| crystal | space group | system | theory | remark | substitutional energy [eV] |
|---|---|---|---|---|---|
| hexagonal Hf$_5$TiN$_6$ | P$\bar{6}$m2 | Nb substitutional on Hf (site 3 of 3), site fraction 1/20 | PBEsol | - | 1.10 |
| SrCuBi | P-6m2 | Sn substituting for Bi, 1 in 8 | PET-MAD-S 1.6 (machine-learned potential) | - | 0.52 |
| trigonal Pb$_3$HfZr$_2$O$_9$ | P3m1 | Sr substitutional on Pb (site 3 of 3), site fraction 1/9 | optB88-vdW | doubtful: it includes the strain energy of another functional's geometry | -4.06 |
| ω-Ti | - | Zr at a substitutional site (14-fold site), site fraction 1/36 | PET-OMat-S (machine-learned potential) | - | 0.24 |
| α-Si$_3$N$_4$ | P31c | Cd substitutional on Si (site 2 of 2), site fraction 1/12 | TM | doubtful: it includes the strain energy of another functional's geometry | 8.45 |
| monoclinic H$_2$Cd$_2$SO$_6$ | C2/c | Zn substitutional on Cd, site fraction 1/8 | PET-OMat-S (machine-learned potential) | - | -0.29 |
| cubic CaPbF$_6$ | Fm$\bar{3}$m | vanadium substitutional on Pb, site fraction 1/4 | r2SCAN+rVV10 | doubtful: the run may have ended in a false, metastable or unconverged electronic or spin state | -4.57 |
| BaHf3N4 | P63/mmc | Cl substituting for N (3-fold site), 1 in 24 | r²SCAN | doubtful | 1.94 |